compound  case  functional  remark  lowest segregation energy, referenced to a substitutional site in bulk WSi2 (negative values favour segregation) [eV]
W replacing Si at the (103)[010] STGB in C11b WSi2  Γ = 1/1.00 nm⁻² (antisite atoms)  RPBE  not checked against measurements  -1.80